Calculated properties

1. double perovskite CoSr2TeO6: r2SCAN+U average cobalt spin moment with its induced spin polarisation included 3 Bohr magnetons